BN (space group Fmm2), under an applied pressure of 1 GPa
functional: GFN1-xTB (tight binding)
remark: doubtful
direction-averaged hole mass mh (harmonic mean): 1.391 m₀